{"formula": "wurtzite GaN", "sg": "P6_3mc", "case": "F(N)-Mn(Ga), charge -1, spin 5/2, about C1 symmetry, nucleus: Mn with 3 N at 2.04 to 2.09 Å and 1 F at 2.09 Å, part of the defect and with the most spin", "xc": "r²SCAN on HSE06 geometries", "remark": "not checked against measurements", "⁵⁵Mn quadrupole coupling constant C_Q [MHz]": 63.8}